Computed values

## NaZrS2(11-20) slab (#166), 5.4 Å film
GGA-PBEsol results
density of states within about 0.2 eV of the Fermi level: 0.329 states/eV per atom

## IrAl3(010) slab (#62), 11.5 Å film
GGA-PBEsol results
density of states within about 0.2 eV of the Fermi level: 0.350 states/eV per atom

## BaFe2Si2 (I4/mmm), (101) surface, 7.6 Å film
r²SCAN results
density of states within about 0.2 eV of the Fermi level: 0.526 states/eV per atom
spin polarisation near the Fermi level: 36.07 %
largest spin moment on one atom: 2.537 μB

## BaZn2Al(11-20) slab (#160), 4.3 Å film
rMS-RPBEl results
remark: doubtful
density of states within about 0.2 eV of the Fermi level: 0.801 states/eV per atom

## Nb2Si(100) slab (#140), 12.3 Å film
r2SCAN+SOC results
density of states within about 0.2 eV of the Fermi level: 0.813 states/eV per atom

## Mn3Co2(100) slab (#12), 8.2 Å film
GGA-PBEsol results
remark: doubtful
density of states within about 0.2 eV of the Fermi level: 1.679 states/eV per atom

## Y2Pt6Al, slab cut parallel to the (001) plane, about 12 Å thick (on the ordered crystal's own axes)
HSE results
density of states within about 0.2 eV of the Fermi level: 0.345 states/eV per atom

## Mg5PdAg4(101) slab (#123), 12.7 Å film
r²SCAN results
density of states within about 0.2 eV of the Fermi level: 0.319 states/eV per atom

## tetragonal CsO2(001) slab (#139), 7.1 Å film
rev-vdW-DF2 results
density of states within about 0.2 eV of the Fermi level: 2.381 states/eV per atom

## ordered Ba0.8Sr0.2Au(110) slab (#123), 8.3 Å film
HSE results
density of states within about 0.2 eV of the Fermi level: 0.745 states/eV per atom

## Au (R-3m), (0001) surface, 14.3 Å film
optPBE-vdW results
density of states within about 0.2 eV of the Fermi level: 0.307 states/eV per atom

## Ta3Mo (Fm-3m), (110) surface, 9.2 Å film
GGA-PBEsol results
density of states within about 0.2 eV of the Fermi level: 0.999 states/eV per atom

## RhPt2(001) slab (#141), 17.4 Å film
HISS results
density of states within about 0.2 eV of the Fermi level: 1.154 states/eV per atom

## TiMoC2(10-10) slab (#166), 4.4 Å film
BEEF-vdW results
density of states within about 0.2 eV of the Fermi level: 0.541 states/eV per atom

## Ta2CrSe6 (#12)
DFT-LDA results
density of states within about 0.2 eV of the Fermi level: 0.377 states/eV per atom
spin polarisation near the Fermi level: -38.11 %
largest spin moment on one atom: 2.703 μB

## Zr2RuGe2(100) slab (#127), 16.1 Å film
GGA-PBEsol results
density of states within about 0.2 eV of the Fermi level: 0.556 states/eV per atom